## tetragonal (P42/nmc) ZrO2, clamped to the polar phase's (011) plane at -2% biaxial strain, in its own lowest orientation
r2SCAN+rVV10 results
mean net Bader charge of Zr: 2.70 e
mean net Bader charge of O: -1.35 e

## O-deficient, N-doped monoclinic ZrO2 (P21/c), 3.12% of anion sites holding N and 1.56% of O sites empty for charge neutrality, epitaxially matched to polar-phase (001) at +2% in-plane biaxial strain, oriented to minimize its own energy, Zr32O61N2 cell
r2SCAN+rVV10 results
mean net Bader charge of Zr: 2.67 e
mean net Bader charge of N: -1.71 e
mean net Bader charge of O: -1.34 e

## monoclinic (P21/c) HfO2 in which Zr takes 75% of the metal sites by successively filling neighbouring metal planes normal to the a axis of the polar structure, fully relaxed Zr24Hf8O64 supercell
r2SCAN+rVV10 results
mean net Bader charge of Zr: 2.68 e
mean net Bader charge of Hf: 2.72 e
mean net Bader charge of O: -1.35 e

## polar orthorhombic (Pca21) ZrO2 with Se on 6.25% of the anion sites, fully relaxed Zr32O60Se4 supercell
r2SCAN+rVV10 results
mean net Bader charge of Zr: 2.64 e
mean net Bader charge of O: -1.34 e
mean net Bader charge of Se: -1.03 e